Y2ScAlO6 (space group Fm-3m, #225) / PBE / crystallographic density Dx 5.003 g/cm³ / mean nearest-neighbour distance 2.042 Å / lattice parameter a 7.714 Å / Sc-site bond length averaged over the 6 nearest neighbours 2.006 Å
Y2ScInN4 (space group I4/mmm, #139), +2% biaxial strain in the (110) plane, other dimensions held / mBJ / calculated band gap 1.02 eV
MoVS3Te (space group P3m1, #156) / LDA / N(E) within ~0.2 eV of EF 0.564 states/eV per atom / largest local spin magnetic moment μ_spin 0.000 Bohr magnetons / spin polarization near the Fermi level -29.34 %
Li2PbNAs (space group P4/mmm, #123) / optB88-vdW / incompressibility 58 GPa
NiSn (space group Pm-3m, #221) / LDA / N(E) within ~0.2 eV of EF 0.524 states/eV per atom / average band velocity magnitude at EF 6.156 10⁵ m/s / Voigt–Reuss–Hill shear modulus 11.48 GPa / modulus of elasticity (Hill average) 33.57 GPa / elastic stiffness constant C11 181.5 GPa / elastic stiffness constant C12 130.6 GPa
ilmenite-type ZnSnO3 (space group R-3), +3% biaxial strain in the (0001) plane / PBE / V/N 12.3 Å³ per atom
GeTiO2Te (space group I4mm, #107) / r²SCAN (remark: doubtful: it includes the strain energy of another functional's geometry) / ΔHf -1.60 eV per atom
manganese pyrophosphate (Mn2P2O7) (space group P21/c, #14), -0.8% biaxial strain in the (001) plane / HSE06 (remark: not the ground state) / calculated band gap 4.62 eV
ZrRu3C (space group Pm-3m, #221), +3% shear strain between [001] and [110] / PET-OMAD-S (machine-learned potential) / elastic strain energy 5.599 meV per atom / stress in shear 4.502 GPa
ReMoO5 (space group Cc, #9), at 8 GPa / SevenNet-0 (machine-learned potential) / V/N 11.3 Å³ per atom
Ti2WRu3 (space group Cmmm, #65), -1.5% uniaxial strain along [100] / PET-MAD-S 1.6 (machine-learned potential) / V/N 14.7 Å³ per atom
In3GaP2As2 (space group Amm2, #38), at 2 GPa / HSE06@PBE / calculated minimum direct energy gap 0.966 eV